With DFT (PBEsol), we obtain for L12 YIn₃ a full-QHA α_V/3 at 300 K (PBEsol) of 19.7 ppm/K, a PBEsol thermal expansion mode cancellation ratio −α_neg/α_pos at 300 K of 0.0 % and a mean linear CTE mismatch vs 21 × 10⁻⁶/K at 300 K (PBEsol) of 3.3 ppm/K. In experiments on it, the linear thermal expansion coefficient is 18.2 10⁻⁶/K (293 K, X-ray diffraction). Calculations on Cs1 Ga1 Te2 in C2/c with r2SCAN+rVV10 yield an E_f of -0.87 eV/atom. With DFT (r2SCAN), we obtain for Bi1 Li11 O7 in C2/c a magnetic moment per atom of 0.00 μ_B/atom. Calculations on Ir1 P1 Y1 in I4₁md with DFT (PBEsol) yield a resistivity ρ at 300 K of 70.1 μΩ cm. With DFT (r2SCAN), we obtain for Cs1 F2 O2 Ta1 in P6̄2m an atomic volume of 18.0 A^3/atom. With DFT (r2SCAN), we obtain for Mg2 O12 Re2 W1 in Pbcn (remark: without LO-TO splitting) a maximum zone-center phonon frequency (no LO-TO splitting) of 1042 1/cm. Calculations on Ca3 F16 Li8 Mg1 in P4/nmm (compare: mixture) with RPBE yield a RPBE equilibrium volume of 11.62 A^3/atom and a ΔE_f (RPBE) of -3.183 eV/atom. Calculations on B6 Ca1 Cl2 N6 in P3 with r2SCAN+rVV10 yield an E_f of -1.67 eV/atom. Calculations on osmium ditelluride (OsTe₂) in Pa3̄ (element: Te) with r2SCAN+rVV10, harmonic yield a softest optical mode frequency at the Γ point (r2SCAN, negative for an unstable mode) of 103 1/cm, a r2SCAN wavenumber of the highest optical mode at Γ excluding the non-analytical term of 210 1/cm, a lowest wavenumber of the cell-doubling phonons calculated with r2SCAN (negative if imaginary) of 68 1/cm, a largest-magnitude imaginary frequency in the r2SCAN phonon spectrum (shown as negative, 0 if none) of 0 1/cm, a highest r2SCAN phonon frequency of 220 1/cm and an avg. phonon freq. (DFT, r2SCAN) of 161 1/cm. With DFT (r2SCAN), we obtain for Zn(HCO2)2 in P21/c a magnetic moment per atom of 0.00 μ_B/atom. Calculations on In2Bi in P63/mmc with r2SCAN+rVV10 yield a magnetic moment per atom of 0.00 μ_B/atom. Calculations on Bi1 Na2 S4 Sb1 in Ccc2 with DFT (r2SCAN) yield a theoretical bandgap of 1.41 eV. With r2SCAN+rVV10, we obtain for Ag1 Te1 Tl1 in Pnma an E_f of -0.24 eV/atom. In experiments on Ag1 Te1 Tl1 (Pnma), the formation enthalpy is -0.22 eV/atom (298 K, EMF). Calculations on Ca1 Hg1 Li1 in P6̄m2 with DFT (r2SCAN) yield an E_f of -0.38 eV/atom. With r2SCAN+rVV10, we obtain for Ag2 Ca1 Cd1 Cl6 in R3̄ an E_f of -1.51 eV/atom. With the Bethe-Salpeter equation (on r2SCAN's bands), we obtain for Cl7 Cs1 S1 Zr1 in P1 a BSE binding energy of the lowest singlet exciton of 2.130 eV, an offset of the lowest optically bright exciton above S_1 of 1107 meV, a total oscillator strength of the lowest bright exciton of 0.15 per nm³, a first bright exciton's oscillator strength in its most strongly absorbed polarisation of 0.5 per nm³ and a singlet–triplet energy gap ΔE_ST of 722.1 meV.